With r2SCAN+rVV10, we obtain for an In atom (in Cl2In; bonded to 2 Cl, and to Co and 2 Si of the surface) of reacted InCl3 (split into Cl2In (on Co and Si) and Cl (on Co and Si)) on uncovered (111) face of CoSi2 with a terminal silicon–cobalt–silicon trilayer (θ = 0.91 nm⁻²) (remark: other products may be lower) a minimum bond distance r_min(In–Cl) of 2.30 Å, a distance from In to its farthest bonded Cl neighbor of 2.77 Å, a bond length between adsorbate In and surface Co of 2.49 Å, a shortest In(adsorbate)–Si(surface) bond length of 2.79 Å, a longest In–Si(surf) bond length of 2.84 Å and a height above the topmost non-hydrogen atom of the adsorbate-free surface of 1.9 Å.